Simulation summary

HSE06 run on interstitial O near the interface of SiO2 on the polar faces of 4H-SiC, 4.9 Å into the 4H-SiC from interface 2, the C face, (000-1), of 4H-SiC against SiO2, bonded to 1 C + 2 Si at charge +2, bonded to 3 Si at charge -2 (remark: one site in one model; this method missed its lab check) finished: transition level above valence band of 4H-SiC (+1/0) = 0.15 eV, transition level below conduction band of 4H-SiC (+1/0) = 2.99 eV, transition level above valence band of amorphous SiO2 (+1/0) = 2.57 eV, transition level below conduction band of amorphous SiO2 (+1/0) = 4.90 eV, transition level above valence band of 4H-SiC (0/-2) = 2.80 eV, transition level below conduction band of 4H-SiC (0/-2) = 0.33 eV